CF2/a-SiO2 with 4.1 surface OH groups per nm², non-dissociative adsorption, θ = 0.69 nm⁻² | rev-vdW-DF2//r2SCAN+rVV10 (remark: the same calculation in r2SCAN+rVV10 missed its lab check; one small patch, and a learned potential made the glass; the surface is metastable, as it has a lower form; at best metastable, as a reacted form is lower in r2SCAN+rVV10) | adsorption energy (negative if bound) -0.50 eV
benzaldehyde adsorbed on Si(100)-(2×1), with one OH and one H on each dimer, and every OH on the same side of the row, non-dissociative adsorption, θ = 0.85 nm⁻² | RPBE-D3//r2SCAN+rVV10 (remark: not checked against measurements; at best metastable, as a reacted form is lower in r2SCAN+rVV10) | adsorption energy (negative if bound) -0.79 eV
AlMe2F adsorbed on hydroxylated α-Al2O3(0001), with 15.3 bridging OH per nm², non-dissociative adsorption, θ = 0.73 nm⁻² | HSE06-D3//r2SCAN+rVV10 (remark: not checked against measurements; counts from the monomer, though the vapour can be largely dimers) | adsorption energy (negative if bound) -2.09 eV
SiHMe3 adsorbed on fluorinated monoclinic HfO2(-111), with 18.3 F per nm², coverage 0.76 per nm², intact | ωB97M-V//r2SCAN+rVV10 (remark: not checked against measurements; the surface is metastable, as it has a lower form; a bond of the surface opens) | adsorption energy (negative if bound) -0.84 eV